ωB97M-V/SMD//B3LYP-D4 run on aqueous Si-Si bond cleavage of Si(OH)₂-Si by water with H₃PO₄ assisting, ten-atom silicon cage capped with H, edge site, as on the (100) face (cluster model), 3 additional explicit water molecules, 1 M etchant, associative mechanism (remark: this method missed its lab check) finished: gas-phase electronic part of the Gibbs energy barrier at 25 °C = 21.3 kJ/mol, continuum solvation part of the Gibbs energy barrier at 25 °C = 3.3 kJ/mol, zero-point part of the Gibbs energy barrier at 25 °C = -0.3 kJ/mol, thermal enthalpy part of the Gibbs energy barrier at 25 °C = -3.2 kJ/mol, entropic (-TΔS) part of the Gibbs energy barrier at 25 °C = 65.0 kJ/mol
ωB97M-V/SMD//B3LYP-D4 run on reaction Si(OH)F₂-OH + F⁻ (Si–O cleavage, aq), 3 additional explicit water molecules, 1 M etchant, associative mechanism (remark: this method missed its lab check) finished: gas-phase electronic part of the Gibbs energy barrier at 25 °C = 79.7 kJ/mol, continuum solvation part of the Gibbs energy barrier at 25 °C = 2.3 kJ/mol, zero-point part of the Gibbs energy barrier at 25 °C = -5.0 kJ/mol, thermal enthalpy part of the Gibbs energy barrier at 25 °C = -3.4 kJ/mol, entropic (-TΔS) part of the Gibbs energy barrier at 25 °C = 7.7 kJ/mol
ωB97M-V/SMD//B3LYP-D4 run on wet-etch reaction in which aqueous HF₂⁻ breaks the Si-Si bond of silicon modeled as a SiH₂(SiH₃)-SiH₃ cluster, 6 additional explicit water molecules, 1 M etchant, associative mechanism (remark: this method missed its lab check; rough, as its top isn't a saddle) finished: gas-phase electronic part of the Gibbs energy barrier at 25 °C = 66.7 kJ/mol, continuum solvation part of the Gibbs energy barrier at 25 °C = 7.2 kJ/mol, zero-point part of the Gibbs energy barrier at 25 °C = -6.7 kJ/mol, thermal enthalpy part of the Gibbs energy barrier at 25 °C = 5.2 kJ/mol, entropic (-TΔS) part of the Gibbs energy barrier at 25 °C = 39.1 kJ/mol
ωB97M-V/SMD//B3LYP-D4 run on the aqueous cleavage of the Ge-O bond of GeF3-OSi(OH)3 (a cluster model of a silicate of Ge) by water, 3 further explicit waters, in pure water, associative path (remark: this method missed its lab check) finished: gas-phase electronic part of the Gibbs energy barrier at 25 °C = 36.1 kJ/mol, continuum solvation part of the Gibbs energy barrier at 25 °C = 15.4 kJ/mol, zero-point part of the Gibbs energy barrier at 25 °C = -3.1 kJ/mol, thermal enthalpy part of the Gibbs energy barrier at 25 °C = -3.3 kJ/mol, entropic (-TΔS) part of the Gibbs energy barrier at 25 °C = 5.6 kJ/mol
ωB97M-V/SMD//B3LYP-D4 run on solution-phase oxidation of the Si-Si linkage of SiH(OSiH₃)₂-SiH₃ (a molecular cluster representing silicon's native oxide) by H₂O₂ together with HF in water, 1 mol dm⁻³ preassociated etchant, 3 further water molecules treated explicitly, oxidation in one elementary step (remark: this method missed its lab check) finished: gas-phase electronic part of the Gibbs energy barrier at 25 °C = 80.5 kJ/mol, continuum solvation part of the Gibbs energy barrier at 25 °C = -32.0 kJ/mol, zero-point part of the Gibbs energy barrier at 25 °C = 0.4 kJ/mol, thermal enthalpy part of the Gibbs energy barrier at 25 °C = -3.2 kJ/mol, entropic (-TΔS) part of the Gibbs energy barrier at 25 °C = 62.9 kJ/mol
ωB97M-V/SMD//B3LYP-D4 run on Si–Ge bond-breaking reaction in the etching of SiGe by aqueous OH⁻ with N(CH₃)₄⁺, modeled by the Si(OH)₃-GeH₃ cluster, 3 additional explicit water molecules, 1 M preassociated etchant, associative pathway (remark: this method missed its lab check; ωB97M-V's barriers for Ge and SiGe are far above those from measured etch rates) finished: gas-phase electronic part of the Gibbs energy barrier at 25 °C = 74.9 kJ/mol, continuum solvation part of the Gibbs energy barrier at 25 °C = -30.0 kJ/mol, zero-point part of the Gibbs energy barrier at 25 °C = 1.4 kJ/mol, thermal enthalpy part of the Gibbs energy barrier at 25 °C = -4.7 kJ/mol, entropic (-TΔS) part of the Gibbs energy barrier at 25 °C = 14.4 kJ/mol
ωB97M-V/SMD//B3LYP-D4 run on aqueous-phase scission of the silicon–oxygen bond in Si(OH)₂F-OSiH₃ (a molecular model for SiO₂) by HF, 6 additional explicit water molecules, 1 M etchant, associative mechanism (remark: this method missed its lab check) finished: gas-phase electronic part of the Gibbs energy barrier at 25 °C = -5.7 kJ/mol, continuum solvation part of the Gibbs energy barrier at 25 °C = -33.8 kJ/mol, zero-point part of the Gibbs energy barrier at 25 °C = 12.8 kJ/mol, thermal enthalpy part of the Gibbs energy barrier at 25 °C = -4.0 kJ/mol, entropic (-TΔS) part of the Gibbs energy barrier at 25 °C = 64.7 kJ/mol
ωB97M-V/SMD//B3LYP-D4 run on Ge–Si bond cleavage in Ge(SiH₃)₂(OH)-SiH₃ (a cluster model of SiGe) by HF together with H₃O⁺ in aqueous solution, 3 additional explicit water molecules, 1 M preassociated etchant, direct pathway without adduct formation (remark: this method missed its lab check; ωB97M-V's barriers for Ge and SiGe are far above those from measured etch rates) finished: gas-phase electronic part of the Gibbs energy barrier at 25 °C = 100.4 kJ/mol, continuum solvation part of the Gibbs energy barrier at 25 °C = 10.9 kJ/mol, zero-point part of the Gibbs energy barrier at 25 °C = -1.3 kJ/mol, thermal enthalpy part of the Gibbs energy barrier at 25 °C = 2.4 kJ/mol, entropic (-TΔS) part of the Gibbs energy barrier at 25 °C = 50.6 kJ/mol